DFT results

Q: What does vdW-DF3-opt2 give for ZrNb2 (Fmmm)?
A: The V/N is 19.3 Å^3/atom.

Task: estimate the SG4 result for half-Heusler ZrNiGe (F-43m) (+3% biaxial strain in the (001) plane).
Answer: V/N 17.1 Å^3/atom

Q: What does HSE06+D3(BJ) give for InSbS3 (C2/m) (+1% biaxial strain in the (100) plane)?
A: The V/N is 23.4 Å^3/atom.

Q: What does vdW-DF3-opt2 give for rhombohedral ordered InP0.2As0.6Sb0.2 (R3m)?
A: The V/N is 29.6 Å^3/atom.